DFT results

Crystal	Case	Theory	Mean Ti charge state from Bader partitioning, positive for electron loss [e]	Mean Zr charge state from Bader partitioning, positive for electron loss [e]	Mean O charge state from Bader partitioning, positive for electron loss [e]
titanium-doped ZrO2, antipolar orthorhombic phase (Pbca), dopant concentration 12.5% of cation sites	epitaxially strained to the (001) plane of the polar phase at +2% biaxial strain, in its own lowest-energy orientation, single Zr28Ti4O64 SQS	r²SCAN+rVV10	2.35	2.69	-1.32